Computed values

| formula | case | method | remark | result |
|---|---|---|---|---|
| cubic SrTiO3 (Pm-3m) with Cl on 2.08% of the O sites (1.0×10²¹ cm⁻³) | periodic array of neutral dopants, at the undoped r2SCAN lattice, no spin-orbit coupling | TASK on r2SCAN geometries | not checked against measurements; forms that distort the whole host were lower | rigid-band EF − E_CBM of the pure host at equal electron concentration 0.137 eV; density of states at EF with the host bands unperturbed and EF shifted to give the same electron concentration 1.5e+22 per eV per cm³ |
| 3C-SiC (F-43m) with O on 3.12% of the C sites (1.5×10²¹ cm⁻³) | periodic array of neutral dopants, at the undoped r2SCAN lattice, site symmetry 3m, no spin-orbit coupling | DFT (r2SCAN) | not checked against measurements; another form is close in energy, and other methods may prefer it | rigid-band EF − E_CBM of the pure host at equal electron concentration 0.960 eV; density of states at EF with the host bands unperturbed and EF shifted to give the same electron concentration 5.6e+21 per eV per cm³ |
| chlorine-doped GeO2 in the rutile (P42/mnm) structure (Cl on 2.08% of O sites, 1.5×10²¹ Cl atoms per cm³) | periodically doped with neutral impurities, r2SCAN cell parameters from before doping, excluding SOC | LAK on r2SCAN geometries | not checked against measurements | EF − EC (undoped host with the same number of electrons in jellium) 1.265 eV |
| O-doped AlN (P63mc, 2.78% of N sites substituted, 1.3×10²¹ cm⁻³) | periodically doped with neutral impurities, r2SCAN cell parameters from before doping, excluding SOC | DFT (r2SCAN) | not checked against measurements | rigid-band EF − E_CBM of the pure host at equal electron concentration 0.860 eV; density of states at EF with the host bands unperturbed and EF shifted to give the same electron concentration 8.8e+21 per eV per cm³ |
| wurtzite CdSe (P6₃mc) containing 1.1×10²¹ cm⁻³ of Br on the Se site (6.25% substitution) | without spin-orbit coupling, r2SCAN+rVV10 cell size and shape kept as before doping, periodically spaced neutral dopants | HSE06 on r2SCAN geometries | not checked against measurements | EF − EC (undoped host with the same number of electrons in jellium) 1.591 eV |
| InGaZnO4:Tl (R3m) at a doping concentration of 7.7×10²⁰ cm⁻³ (6.25% of Zn replaced) | crystalline, Ga and Zn in distinct layers, ordered neutral dopants, lattice constants fixed at pristine r2SCAN values, SOC neglected | DFT (r2SCAN) | not checked against measurements; the Fermi level is uncertain | EF relative to the CB edge 0.870 eV |
| InSb (F-43m) with Se on 6.25% of the Sb sites (9.0×10²⁰ cm⁻³) | periodic array of neutral dopants, at the undoped r2SCAN+rVV10 lattice, no spin-orbit coupling | HSE06 on r2SCAN geometries | not checked against measurements | rigid-band EF − E_CBM of the pure host at equal electron concentration 1.124 eV; density of states at EF with the host bands unperturbed and EF shifted to give the same electron concentration 3.9e+21 per eV per cm³ |
| BAs:Se (F-43m, [Se] = 1.1×10²¹ cm⁻³, 3.12% of the As sublattice) | periodically doped with neutral impurities, r2SCAN cell parameters from before doping, excluding SOC | DFT (r2SCAN) | not checked against measurements | EF − EC (undoped host with the same number of electrons in jellium) 0.301 eV |
| bulk GaP (F-43m) in which 3.12% of the gallium sites are occupied by silicon (impurity density 7.7×10²⁰ cm⁻³) | periodically doped with neutral impurities, r2SCAN cell parameters from before doping, excluding SOC | TASK on r2SCAN geometries | not checked against measurements; the sampled k-points may miss some valleys | EF relative to the CB edge 0.216 eV |
| wurtzite CdSe (P63mc) with Al on 2.78% of the Cd sites (4.9×10²⁰ cm⁻³) | periodic array of neutral dopants, at the undoped r2SCAN+rVV10 lattice, no spin-orbit coupling | HSE06 on r2SCAN geometries | not checked against measurements | EF − EC (undoped host with the same number of electrons in jellium) 1.124 eV |
| MgZnO2 (Pmc2₁) with In replacing 3.12% of the Mg atoms, a dopant density of 6.6×10²⁰ cm⁻³ | ordered alloy, periodically repeated neutral dopants, lattice constants fixed at the undoped r2SCAN values, no SOC | LAK on r2SCAN geometries | not checked against measurements | EF relative to the CB edge 0.663 eV |
| R3m InGaZnO4 with 11.1% of the Ga atoms replaced by Ta (1.4×10²¹ cm⁻³) | Ga/Zn layer-ordered crystal, periodic neutral dopants on Cs sites, pristine r2SCAN cell, no SOC | LAK on r2SCAN geometries | not checked against measurements; another form is close in energy, and other methods may prefer it | EF relative to the CB edge 1.770 eV |
| cubic In2O3 (Ia-3) doped with 1.9×10²¹ cm⁻³ Se (6.25% of the In sites) | ordered neutral dopants, site CN = 6 (O neighbors), undoped-host lattice (r2SCAN), site sym. 1, w/o SOC | DFT (r2SCAN) | not checked against measurements; another form is close in energy, and other methods may prefer it | rigid-band EF − E_CBM of the pure host at equal electron concentration 1.691 eV; density of states at EF with the host bands unperturbed and EF shifted to give the same electron concentration 2.4e+21 per eV per cm³ |
| wurtzite CdS (P6₃mc) containing 1.2×10²¹ cm⁻³ of Br on the S site (6.25% substitution) | without spin-orbit coupling, r2SCAN+rVV10 cell size and shape kept as before doping, periodically spaced neutral dopants | TASK on r2SCAN geometries | not checked against measurements | EF relative to the CB edge 1.191 eV |
| MgZnO2 (Pmc2₁) with Ce replacing 3.12% of the Mg atoms, a dopant density of 6.6×10²⁰ cm⁻³ | ordered alloy, periodically repeated neutral dopants, lattice constants fixed at the undoped r2SCAN values, no SOC | TASK on r2SCAN geometries | not checked against measurements | EF − EC (undoped host with the same number of electrons in jellium) 0.691 eV |
| bulk CdTe (F-43m) in which 3.12% of the cadmium sites are occupied by aluminum (impurity density 4.5×10²⁰ cm⁻³) | without spin-orbit coupling, r2SCAN+rVV10 cell size and shape kept as before doping, periodically spaced neutral dopants | TASK on r2SCAN geometries | not checked against measurements; the sampled k-points may miss some valleys | EF − EC (undoped host with the same number of electrons in jellium) 0.888 eV |